{"formula": "Fe3PtNi3", "sg": "R3m", "xc": "EAM (force field)", "remark": "without LO-TO splitting", "highest zone-center phonon frequency [cm⁻¹]": 289}
{"formula": "AuCu3-type YIn3", "sg": "Pm-3m", "xc": "PBE", "density of states within about 0.2 eV of the Fermi level [states/eV per atom]": 0.450, "mean Fermi velocity [10⁵ m/s]": 7.370, "shear modulus (Hill average) [GPa]": 25.38, "Young's modulus (Hill average) [GPa]": 65.86, "elastic constant C11 [GPa]": 85.52, "elastic constant C12 [GPa]": 38.58}
{"formula": "CuTaO3", "sg": "R-3c", "xc": "MACE-MPA-0 (machine-learned potential)", "bulk modulus [GPa]": 206}
{"formula": "VNbCSi", "sg": "R3m", "xc": "LAK", "density of states within about 0.2 eV of the Fermi level [states/eV per atom]": 0.880, "mean Fermi velocity [10⁵ m/s]": 3.622}